Task: estimate the DFT (r2SCAN) result for a (11-20) slab of lithium barium calcium phosphide (Li2BaCaP2) (P-3m1, #164) (6.6 Å film).
Answer: VBM depth below vacuum 3.43 eV

Task: estimate the DFT (r2SCAN) result for a (10-10) slab of strontium zincate (P3_121, #152) (11.4 Å film).
Answer: VBM depth below vacuum 4.51 eV

Q: What does PBEsol+D3(BJ) give for a two-dimensional crystal of arsenic (P-3m1, #164) (1 layer)?
A: The VBM depth below vacuum is 5.42 eV.

Task: estimate the HSE12 result for a (100) slab of beryllium zinc telluride (BeZn2Te3) (Imm2, #44) (6.3 Å film).
Answer: VBM depth below vacuum 5.97 eV

Task: estimate the HSEsol result for a (001) slab of calcium cobalt fluoride (CaCoF4) (I4_1/a, #88) (10.9 Å film).
Answer: VBM depth below vacuum 7.47 eV

Task: estimate the HISS result for a B substitutional on Ge (B_Ge) (site 3 of 4) in a sheet of Ge4SSe3 (1 in 16).
Answer: VBM depth below vacuum 3.62 eV

Q: What does HSEsol+SOC give for a (001)-cut slab of copper bismuth oxide (CuBiO3) (about 13 Å thick (on the ordered crystal's own axes))?
A: The VBM depth below vacuum is 6.32 eV.

Q: What does DFT (LDA) give for a (001) slab of beryllium thallium bromide (BeTlBr3) (C2/m, #12) (16.3 Å film)?
A: The VBM depth below vacuum is 6.60 eV.